Calculated properties

[LAK] ZrHfPb2O6 (R3, no. 146) (remark: doubtful: it includes the strain energy of another functional's geometry): formation energy = -2.8 eV per atom
[DFT-HSE06] In4Pt3 (R-3m, no. 166) (remark: doubtful: it includes the strain energy of another functional's geometry): formation energy = -0.6 eV per atom
[rMS-RPBEl] Au2Nb (P6/mmm, no. 191): formation energy = -0.2 eV per atom
[DFT-r2SCAN] ZrCaP2 (R-3m, no. 166): formation energy = -1.5 eV per atom
[DFT-PBEsol] MgCd3S4 (I-42m): formation energy = -0.8 eV per atom
[DFT-r2SCAN] Naples yellow (Pb2Sb2O7) (C2/m, no. 12): formation energy = -1.3 eV per atom
[OFR2] GaCdCaSr (F-43m, no. 216): formation energy = -0.4 eV per atom
[PET-OMAD-S (machine-learned potential)] Al2RhPd3Ta2 (I4mm, no. 107): formation energy = -0.7 eV per atom
[DFT-HSE06] HgMgGe2P4 (I-4, no. 82): formation energy = -0.2 eV per atom
[OFR2] Ag3Zn (Pm-3m, no. 221): formation energy = 0.0 eV per atom
[BLYP] GaAlMg3Se6 (R3m, no. 160): formation energy = -1.1 eV per atom
[DFT-PBEsol] BaSrMg2 (P4/mmm): formation energy = -0.1 eV per atom